B in place of Al paired with Sc in place of Al at the 180° domain wall on (11-20) in wurtzite AlN, the armchair inversion boundary, charge 0, defect at (0.333, 0.667, 0) and (-0.667, -0.333, 0) of the non-polar parent's cell, one defect per 107 Å² of wall by r2SCAN+rVV10 -> shortest Sc bond length in the preferred domain 2.03 angstrom, net Bader charge of Sc in the lower-energy domain 1.88 e